Calculated properties

Calculations on Ni₇PtSi₈ (space group #2) with DFT (r2SCAN) yield a second-highest principal plasma energy divided by the highest of 0.94, an integrated solar absorptance A_sol of an optically flat surface of 47 %, a luminous transmittance in daylight (10 nm film) of 23 %, a plasmonic FOM (−Re ε/Im ε) at 633 nm of 0.00, a power reflection coefficient at 633 nm of 48 % and an absolute reflectance anisotropy between polarizations at 633 nm of 6 points.

Calculations on ZrNb₂C₂ (space group #166) with DFT (r2SCAN) yield a density ρ of 7.29 g/cm^3, an energy above the convex hull of competing phases of 3 meV/atom, an E_coh per atom of 7.50 eV/atom and an electronic DOS g(EF) of 0.23 per eV per atom.

Calculations on MnNi₃Ga(100) (space group #15) with DFT (r2SCAN) yield a surface energy γ of 1.75 J/m².

With hybrid DFT (HSE06), we obtain for CsCdP (space group #194) a net spin moment of 0.00 μB per atom.

Calculations on BaZn₂O₃ (space group #71) with DFT-PBEsol yield a shear modulus G of 54 GPa and an elastic modulus (E) of 143 GPa.

With PBEsol, with independent particles, we obtain for Pt₃Bi₂Se₂ (space group #199) (gap: HSE06) a thickness for OD 3 at 193 nm of 54 nm, a film n at 193 nm of 1.58 and an imaginary part of the film's refractive index at 193 nm of 1.99.

With r2SCAN+U, we obtain for popovite (Cu₅O₂(AsO₄)₂) (remark: with a line 82% as strong at 819 cm⁻¹) a frequency ω of the phonon with the highest infrared intensity of 746 cm^-1.

Calculations on CsNa₂P (space group #59) with hybrid DFT (HSE06) yield a cell volume per atom of 32.0 Å³/atom.

With hybrid DFT (HSE06), we obtain for wurtzite cadmium sulfide a calculated smallest direct gap of 2.18 eV, a density ρ of 4.70 g/cm^3 and an energy above the convex hull of competing phases of -432 meV/atom. Measurements on it find a band gap of 2.42 eV (wurtzite, at Γ) and a density of 4.87 g/cm³.

Calculations on MnNi7 (space group Fm-3m) (gap: HSE06, wavelength: 230, period: 100, width: 30, height: 150) with Meep, on r2SCAN yield a WGP extinction ratio at 230 nm of 25.2 dB and a 230 nm transmittance as a wire-grid polarizer of 41 %.

Calculations on Cs₂MnTe₂ (space group #72) with r2SCAN+rVV10 yield an E_f of -1.12 eV/atom.

Calculations on lithium metaarsenate (space group #15) with DFT (r2SCAN) yield a κ_lat along the a axis at 300 K from the phonon Boltzmann equation in r2SCAN of 1.50 W/(m K), a b-axis lattice thermal conductivity at 300 K from the Boltzmann transport equation with r2SCAN of 1.46 W/(m K), a κL along c at 300 K (r2SCAN-BTE) of 2.77 W/(m K), a phonon MFP at 50% of cumulative κL at 300 K from the Boltzmann transport equation with r2SCAN of 10.2 nm, a direction-averaged phonon thermal conductivity of the isotopically pure crystal at 300 K from the Boltzmann transport equation with r2SCAN of 1.99 W/(m K) and a four-phonon contribution to the total scattering rate of heat-carrying phonons at 300 K (BTE, r2SCAN) of 22.9 %.